Calculated properties

formula & space group & theory & remark & result \\
\hline
BaZnGe & P63/mmc & PBEsol & - & ρλ along the c-axis 103.9 10⁻¹⁶ Ω m² \\
Rb2CuF5 & P4/mmm & SevenNet-l3i5 (machine-learned potential) & not the ground state; without LO-TO splitting & maximum zone-center phonon frequency (no LO-TO splitting) 470 cm^-1 \\
HfAlC2 & P4/mmm & PET-OMAD-S (machine-learned potential) & - & bulk modulus B 212 GPa \\
WPt3In2 & P4/mmm & PET-OMat-S (machine-learned potential) & without LO-TO splitting & maximum zone-center phonon frequency (no LO-TO splitting) 154 cm^-1 \\